First-principles data

crystal, symmetry, system, method, result
Sr3Al3Si2SbO14, P321, "+1.5% biaxial strain in the (0001) plane, other dimensions held", HSE06, computed band gap 5.81 eV
Ti3N2O, C2/m, -, HSE12s, volume 9.4 Å³/atom